Computed values

crystal & space group & theory & result \\
\hline
Ca4SnP & P4/mmm & DFT-r2SCAN & cell volume per atom 30.9 Å³ per atom \\
trigonal Hg$_{3}$MnO$_{2}$F$_{6}$ & P$\bar{3}$m1 & r2SCAN+U+rVV10 & number of electrons in occupied 2p states per F atom 5.6; F 2p-band center vs. VBM (occupied states) -2.95 eV \\
monoclinic Na$_{2}$Lu(CO$_{3}$)(PO$_{4}$) & P2$_{1}$/m & DFT-r2SCAN & m$_{h}$ at 2° to [100] 6.4 mₑ \\
monoclinic Cs$_{2}$NpCl$_{4}$F$_{2}$ & C2/m & r2SCAN+rVV10 & magnetic moment on the neptunium atom 2.51 Bohr magnetons \\